Compound, Symmetry, System, Theory, Remark, Result
Y6RhZn, #12, -, HSE06, -, density of states within about 0.4 eV of the Fermi energy 0.923 states/eV per atom
Hf4Zr4Ir4Co3Ni, #215, -, r2SCAN+rVV10, not the ground state, density of states within about 0.4 eV of the Fermi energy 0.603 states/eV per atom; spin polarization around the Fermi energy 17.58 %; maximum atom-resolved spin moment 1.718 μ_B
Y4SnSbS2, #10, -, r2SCAN, -, average distance between S and its 6 nearest neighbours 2.886 Å
WMoPd4, #123, -, r2SCAN, -, unit cell dimension a 2.752 Å; unit cell dimension c 11.88 Å
Sc4O, #221, "Hf substituting for Sc (12-fold site), sublattice concentration 1/32", r2SCAN, -, density of states within about 0.4 eV of the Fermi energy 1.354 states/eV per atom
KNaAuAsO4, #82, -, optB86b-vdW, doubtful: the cell and its end members may not have kept one structure, enthalpy of mixing ΔH_mix from the I-42m end members KNa2AsO4 and KAu2AsO4 5.715 meV/atom
AuCoS2, R-3m, "(11-20) surface, 10.0 Å film", PBEsol, -, calculated lowest direct band-gap energy E_dir 0.170 eV
Ca2Pt2Sn, C2/m, "In substituting for Sn, 1 in 6", r2SCAN+D3(BJ), -, substitution energy E_sub 0.24 eV
Sc3Ga, #221, "Si substituting for Ga, Si doping level: 12.5%", WC, -, density of states within about 0.4 eV of the Fermi energy 1.346 states/eV per atom
KAuS3, #15, "(001)-oriented surface, film thickness 3.4 Å", AM05, -, calculated lowest direct band-gap energy E_dir 2.441 eV
Y3Ta6ON11, #8, distant dopant pair, r2SCAN, -, unit cell dimension a 10.13 Å; lattice constant b 9.392 Å; unit cell dimension c 10.35 Å; minimum distance between the two oxygen atoms 4.843 Å
Nb6WC2N5, #1, "neutral Nb vacancy (site 5 of 6), supercell size: 28 atoms", r2SCAN, -, average outward displacement of the defect's nearest neighbors 0.115 Å; max. displacement of host atoms 0.207 Å